Compound & Case & Functional & Remark & Result \\
\hline
gas-phase ion-pair formation e⁻ + NbO(OH)(OiPr)2 → NbO(OH)(OiPr)⁻ + OiPr⁺ (rearranged) + e⁻ & - & r2SCAN-D4//ωB97X-D3(BJ) & not checked against measurements & E$_{th}$ (thermochemical, 0 K) 9.56 eV \\
Mg on the Si site at the (112)[1$\bar{1}$0] symmetric tilt grain boundary in C11b WSi$_{2}$ & substitutional at the most open Si site, one solute per 0.82 nm² & r2SCAN meta-GGA & not checked against measurements & segregation energy relative to a substitutional site in bulk WSi$_{2}$ (negative = favorable segregation) -0.23 eV \\
cyclo[CH2CH2CH2CH2CH2CH2] adsorbed on Mo/Si-terminated tetragonal MoSi2(110) & - & detailed balance with unit sticking on r2SCAN+rVV10//rev-vdW-DF2 & the same calculation in rev-vdW-DF2 missed its lab check on binding energies & log10 of the thermal desorption rate constant k$_{des}$ in s⁻¹ at 200 °C 8.5; log10 of the thermal desorption rate constant k$_{des}$ in s⁻¹ at 300 °C 9.7; log10 of the thermal desorption rate constant k$_{des}$ in s⁻¹ at 400 °C 10.5 \\
reaction TiCpCl3* → TiCpCl2* + Cl* on Al-terminated Al3Ti(110) precovered with 17.1 H per nm² & surface cell area 1.4 nm² & rev-vdW-DF2 & the layer rearranges into a higher form than its reference, and a lower one may exist; the search may have missed a lower arrangement of the layer & r(Ti···Cl) of the scissile bond in the transition structure 3.53 Å; magnitude of the TS imaginary frequency with the slab atoms held fixed 47 cm⁻¹; total net Bader charge of the adsorbed species in the TS geometry -1.16 e; ZPE difference between transition state and initial state -0.01 eV \\